With rev-vdW-DF2, we obtain for SbAlCl6 (space group C2/m, No. 12) ((010)-plane biaxial strain: -0.5%) a mean atomic volume of 29.1 Å3/atom.

With r2SCAN+D3(BJ), we obtain for C2H6Hg (space group P21/c) a mean atomic volume of 10.6 Å3/atom.